DFT results

According to r2SCAN, V_Se× (site 1 of 3) in β-Ga₂Se₃ [Cc, No. 9] (30-atom cell) has a calculated maximum bandgap in the neighbourhood of the Fermi energy of 1.726 eV and a calculated HOMO-LUMO gap of 1.726 eV. Experimentally, undoped Ga2Se3 (β, Cc) has a band gap of 1.98 eV (300 K, electrical).
According to PBEsol, V₂N [I4₁/amd, No. 141] has a ΔH_f of -1.02 eV/atom. Measurements on V2N (P-31m) find a formation enthalpy of -264.5 kJ/mol (298 K).
According to HSE03, a nanosheet of SiSSe [P3m1, No. 156] (4 layers) has a calculated band gap of 0.52 eV.
At the PBEsol level, V_Si× (site 4 of 9) in ordered Ge₀.₂₅Si₀.₇₅ [P3m1, No. 156] (48-atom cell) shows a mean outward NN displacement Δr around the defect of -0.570 Å and a greatest distance moved by any host atom of 1.989 Å.
At the PBE level, tetragonal LaVO₄ (100) [I4₁/amd, No. 141] (7.5 Å film) shows an average nearest-neighbor distance ⟨d_NN⟩ of 1.836 Å, a film thickness (nucleus to nucleus) of 6.271 Å and a minimum atomic pair distance r_min of 1.671 Å.
According to PBE+D3, a nanosheet of ordered SnS₁.₅Se₀.₅ [Cm, No. 8] (3 layers) has a calculated min. direct gap of 0.930 eV.
According to PBEsol, ordered Sc₀.₆Al₀.₂In₀.₂N [Imm2, No. 44] has a mean bond length at the Al site for 6-fold coordination of 2.157 Å.
According to PET-OMAD-S+D3(BJ) (machine-learned potential), ordered Cd₀.₂Zn₀.₈Se₀.₆Te₀.₄ [R3m, No. 160] has a lowest optical phonon frequency at Γ (imaginary shown as negative) of 22.76 1/cm.